According to PET-OMat-S (machine-learned potential), MgSiSb₂ (space group P3m1, trigonal) (remark: without LO-TO splitting) has a maximum zone-center phonon frequency (no LO-TO splitting) of 326 cm⁻¹.
At the PBEsol level, In₄GaAlP₆ (space group P3m1, trigonal) shows a calculated density of 4.346 g/cm³, a mean nearest-neighbour (NN) spacing of 2.450 Å, a unit-cell parameter a of 4.045 Å, a c of 20.01 Å and a d_avg (P site to first-shell neighbours) of 2.483 Å.
According to PBEsol, Sn₂GeSi (space group P-4m2, tetragonal) (ε_biax = -1% in the (001) plane) (remark: doubtful: the k-mesh, or the interpolation on it, may be too coarse; without LO-TO splitting) has a maximum zone-center phonon frequency (no LO-TO splitting) of 331 cm⁻¹.
In experiments on unstrained PdSe2 (distorted pyrite-type orthorhombic, Pbca), the density is 6.77 g/cm³. At the PBEsol level, pyrite-type PdSe₂ ([110] axis strained uniaxially by -0.8%) shows a calculated density of 7.554 g/cm³, a mean nearest-neighbour (NN) spacing of 2.492 Å, a shortest bond length from Pd to its first coordination sphere of 2.559 Å, a d_max from Pd to its first coordination shell of 2.577 Å and a mean strain normal to the load axis of 0.308 %.
At the PBE level, MnGeN2 (space group P3m1) (+1% biaxial strain in the (0001) plane) (remark: not the ground state) shows an average volume per atom of 11.5 Å³ per atom.
At the PBEsol level, L21 VMn₂Si shows an E_f of -0.59 eV/atom.
At the PBE+D3(BJ) level, LiScBr₄ (space group Cmmm, orthorhombic) shows a static dielectric constant ε0 of 15.5.
According to PET-OMat-S+D3(BJ) (machine-learned potential), Li2ZrSO6 (space group R3) (remark: without LO-TO splitting) has a maximum zone-center phonon frequency (no LO-TO splitting) of 850 cm⁻¹.
At the PET-MAD-S 1.6 (machine-learned potential) level, MgCdSe₂ (space group P6₃mc, hexagonal) shows an E_f of -1.12 eV/atom.
According to LDA, Ta2NbCo9 (space group P-3m1) has a D(E) averaged from about 0.4 eV below to about 0.4 eV above EF of 1.120 states/eV per atom.
According to vdW-DF-cx, HfV₂TiSi₄ (space group R3m, rhombohedral) (in the unit cell of HfTa₂TiSi₄) has a calculated band gap of 0.00 eV.
According to r2SCAN+rVV10, GaBN2 (space group P-62m) (at 0.5 GPa) has a volumetric change of -1.105 %.
At the CHGNet 0.3.0 (machine-learned potential) level, IrCoAl₂ (space group P4/mmm, tetragonal) ([001] axis strained uniaxially by +1.2%) shows an average volume per atom of 12.7 Å³ per atom.
At the PET-OMat-S (machine-learned potential) level, Cs5AgTe3 (space group P-62m) shows an E_f of -0.85 eV/atom.
At the PET-OMat-S (machine-learned potential) level, w-InN (+2.4% equibiaxial strain in (0001), other strain components zero) shows a total energy per atom referenced to zero strain of 15.46 meV per atom and an avg. in-plane stress (+ = tension) of 6.194 GPa.
According to PBEsol, InGa₃Al₂P₂As₄ (space group P1, triclinic) has an electron effective mass m* of 0.08 m_e.
At the rSCAN level, CrWN2 (space group P-6m2) (remark: doubtful) shows a highest spin moment of any atom of 1.690 Bohr magnetons.
According to PET-OMAD-S (machine-learned potential), Si₅Ge₃Sn₂ (space group R3m, rhombohedral) (under 0.5 GPa) has an average volume per atom of 23.0 Å³ per atom.
According to MACE-MPA-0+D3(BJ) (machine-learned potential), LaYAl₂O₆ (space group P4/mmm, tetragonal) (under 4.5 GPa) has an average volume per atom of 10.2 Å³ per atom.
At the revPBE level, Hf₃ZrO₈ (space group P-43m, cubic) shows a wavenumber of the lowest-lying optical phonon at the Brillouin zone centre (negative if imaginary) of -136.9 cm⁻¹.
At the LAK level, a two-dimensional (2D) nanosheet of PbTe shows a valence band maximum below the vacuum level of 4.81 eV.
According to r2SCAN, LaScAl2O6 (space group P-3m1) (-0.5% biaxial strain in the (10-10) plane) has a reciprocal of the direction-averaged inverse hole effective mass of 1.766 m_e, a total energy per atom referenced to zero strain of 0.426 meV per atom and an avg. in-plane stress (+ = tension) of -1.159 GPa.
According to PBE, Co7P5Sb2 (space group Cmc21) has an E_f of -0.40 eV/atom.
At the PBEsol+D3(BJ) level, Al₅P₃As₂ (space group I-4m2, tetragonal) (remark: doubtful) shows an electron effective mass m* of 0.32 m_e.
At the optB88-vdW level, LaBi2 (space group Cmce) (+2% biaxial strain in the (010) plane) (remark: doubtful) shows a D(E) averaged from about 0.4 eV below to about 0.4 eV above EF of 0.446 states/eV per atom.
According to PBE, PdCo₄Si₁₀ (space group I4/mmm, tetragonal) has a calculated density of 5.136 g/cm³, a mean nearest-neighbour (NN) spacing of 2.321 Å, a unit-cell parameter a of 3.786 Å, a c of 28.11 Å and a ⟨d⟩ from the Pd site to its 8 NNs of 2.524 Å.
At the PBEsol level, RbKH₄N₂ (space group Pm, monoclinic) (remark: doubtful) shows a reciprocal of the direction-averaged inverse hole effective mass of 1.431 m_e.
At the GW (G0W0 from PBE) level, BaSrZr2O6 (space group Amm2) shows a calculated direct gap Eg,dir of 5.071 eV.
According to MACE-MPA-0 (machine-learned potential), Sr₂LaRuO₆ (space group R-3, rhombohedral) has a compression modulus of 115 GPa.
According to PBEsol, SrTiRu6Si4 (space group P6/mmm) has an E_f of -0.31 eV/atom.
At the PBEsol0 level, Cd₂SeTe (space group P-4m2, tetragonal) shows a calculated direct gap Eg,dir of 1.974 eV.
At the r2SCAN level, In2AlN3 (space group C2/m) shows a calculated density of 7.280 g/cm³, a mean nearest-neighbour (NN) spacing of 2.140 Å, a unit-cell parameter a of 10.04 Å, a unit cell dimension b of 4.491 Å, a c of 6.362 Å and a β angle of the conventional unit cell of 108.2 degrees.